Calculated properties

At the r2SCAN on HSE06 geometries level, the beryllium-germanium pair (Be_C–Ge_C) in diamond (carbon) (charge -1, spin 1/2, about C3v symmetry, nucleus: C with 4 C at 1.53 to 1.55 Å, 4.95 Å from the atom with the most spin, mean of 3 alike) (remark: in a test radical the isotropic part was over 25% off the all-electron value) shows a carbon-13 contact hyperfine coupling of 19.5 MHz and a dipolar part of the ¹³C hyperfine interaction, (A∥ − A_iso)/2 of 2.04 MHz. At the PBEsol on HSE06 geometries level, a chromium substitutional on silicon (Cr_Si) in zinc-blende silicon carbide (3C polytype, charge +1, spin 1/2, about D2d symmetry, nucleus: C with 1 Cr at 1.90 Å and 3 Si at 1.90 to 1.92 Å, 1.9 Å from the atom with the most spin, mean of 4 alike) shows a carbon-13 contact hyperfine coupling of -18.9 MHz, a dipolar part of the ¹³C hyperfine interaction, (A∥ − A_iso)/2 of 1.67 MHz and a N↑ − N↓ in the atom's Voronoi cell of -0.021 electrons.